Computed values

compound  space group  case  functional  surface energy [J/m2]
CuZnGaSe3  Cm  (010) surface, 4.0 Å film  PBEsol  0.34